## initially bare TiN(100), after adding 8.4 Cl per nm², one impact of a neutral 25 eV Ar atom, incident normally, aim point 0.1 Å from the uppermost atom, Cl, path passing Cl 2.2 Å above the top at 0.10 Å and Ti at the top at 0.10 Å, slab at 0 K
r²SCAN molecular dynamics results
remark: not checked against measurements; one trajectory, not a mean
residual broken-bond count in the slab: 0.00

## bare Si(100), with buckled dimers (p(2×2)), one impact of a neutral 25 eV Ar atom, incident at 30° from the normal, on a line that passes 0.69 Å from Si at the top and 1.27 Å from Si 1.4 Å below the top, slab at 0 K
r²SCAN molecular dynamics results
remark: not checked against measurements; not converged with the k-mesh; one trajectory, not a mean
number of the slab's bonds left broken between the atoms that remain, after relaxing: 4
number of bonds formed in the slab between the remaining atoms after relaxation: 6

## clean Mo(110), one impact of a neutral 25 eV Ne atom, arriving at 90° to the surface plane, directed at a point 0.1 Å from the highest molybdenum atom, line of approach 0.10 Å from top Mo and 1.47 Å from Mo 2.1 Å down from the top, target at 0 K
r²SCAN molecular dynamics results
remark: not checked against measurements; one trajectory, not a mean
residual broken-bond count in the slab: 0.00